First-principles data

According to GW (G0W0@r2SCAN), the sodium barium oxide Na4BaO3 (space group C2/m, #12) (start: r²SCAN) has a calculated energy band gap of 4.39 eV. At the DFT (PBEsol) level, the lutetium copper indium oxide LuCu2InO4 (space group P-3m1, #164) shows a volume per atom of 14.0 Å³/atom. According to r2SCAN+rVV10, KBCl4 (space group I-42m) has a ΔHf of -1.59 eV/atom. According to vdW-DF3-opt2, the barium iridium iodide Ba2IrI2 (space group R-3m, #166) (remark: the magnetic order is undecided) has a max. atomic moment of 0.98 μ_B, a μ_0M_s of 0.06 T, an absolute DOS spin polarization at EF of 100 % and a ferromagnetic stabilization energy relative to the lowest competing magnetic order of 0.1 meV per magnetic atom. According to DFT (PBE), the (10-14) surface of KTiS2 (space group R-3m) has an E_vac − EF of 2.79 eV. According to HSE06+D3, Sc2CO (space group R-3m, #166) has a total magnetic moment per atom of 0.00 μB per atom. According to DFT (PBE), the barium calcium silicide BaCaSi (space group Pnma, #62) has a total magnetic moment per atom of 0.00 μB per atom. At the PET-MAD level, the (001) surface plane of Mg-Hf-Rh compound Mg2HfRh (space group P4/nmm, #129) shows a machine learning force field (MLFF) energy of nondissociative N2 adsorption at MLFF-relaxed geometries of -0.29 eV and an E_ads(dissociated N2, adjacent fragments, MLIP//MLIP) of -3.57 eV. According to r2SCAN meta-GGA, ThCo3 (space group C2/m) has a calculated energy band gap of 0.00 eV. Experimentally, ZrO2 (P42/nmc) has a band gap of 5.8 eV (tetragonal). At the GW (G0W0@r2SCAN) level, the zirconium oxide ZrO2 (space group P42/nmc, #137) shows a calculated energy band gap of 6.06 eV. At the r2SCAN meta-GGA level, the terbium nickel arsenide TbNi2As2 (space group Pnma, #62) (remark: 4f moments left out) shows a total magnetic moment per atom of 0.00 μB per atom. According to VASP (LAK), MgZnCd2Se4 on GaInAs2 at −2% strain, cation first (remark: positive if it keeps its carrier in the second material) has a valence band offset of 1.49 eV and a CB offset of -0.247 eV. According to r2SCAN meta-GGA, the (001) surface of B4AsP3 (space group I-42m) (remark: may be polar) has a specific surface energy of 2.27 J m⁻². According to r2SCAN meta-GGA, the europium copper phosphide EuCuP (space group P63/mmc, #194) has a ρ_calc of 7.03 g cm⁻³, an energy relative to the most stable decomposition products of -106 meV/atom, a crystal binding energy relative to isolated atoms of 4.18 eV/atom and a Fermi-level density of states of 0.42 per eV per atom. According to r2SCAN meta-GGA, the (01-12) surface plane of 3R-AlCuO2 has a specific surface energy of 1.09 J m⁻². According to r2SCAN+rVV10, TlAsS3 (space group Immm, #71) has a volume per atom of 25.3 Å³/atom.